* uncoated rutile-phase GeO$_2$(110), ordered monolayer of the sulfonic acid C8H18O3S (R-SO3H → RSO3* + H*, R = octyl, H* on a surface anion), 3.74 × 10¹⁴ molecules/cm², 2 per cell: BEEF-vdW on rev-vdW-DF2 geometries (remark: not checked against measurements; sensitive to the slab's thickness) reaction energy per molecule relative to the uncoated surface and gas-phase molecules (negative = favorable) -1.94 eV
* clean Al(111) single-crystal surface, ordered monolayer of the carboxylic acid C7HF5O2 (R-COOH → RCOO* + ½ H2, R = pentafluorophenyl), 2.9 × 10¹⁴ molecules/cm², 1 per cell: rev-vdW-DF2 (remark: not checked against measurements; a thicker slab binds a little more weakly) reaction energy per molecule relative to the uncoated surface and gas-phase molecules (negative = favorable) -2.13 eV, reaction energy per unit area relative to the uncoated surface and gas-phase molecules (negative = favorable) -6.2 eV/nm²
* bare rutile SnO2(110), ordered monolayer of the amine C10H6F17N (R-NH2 → RNH2*, R = 1H,1H,2H,2H-perfluorodecyl), 3.11 molecules per nm², 2 per cell: BEEF-vdW on rev-vdW-DF2 geometries (remark: not checked against measurements; sensitive to the slab's thickness) reaction energy per molecule relative to the uncoated surface and gas-phase molecules (negative = favorable) -2.18 eV
* uncoated W$_2$N(001) in the tetragonal β-Mo$_2$N structure type, ordered monolayer of the phosphonic acid C4H11O3P (R-PO(OH)2 → RPO3H* + ½ H2, R = butyl), 3.64 × 10¹⁴ molecules/cm², 2 per cell: optB88-vdW on rev-vdW-DF2 geometries (remark: not checked against measurements; the uncoated surface has a lower, rebuilt form) reaction energy per molecule relative to the uncoated surface and gas-phase molecules (negative = favorable) -3.97 eV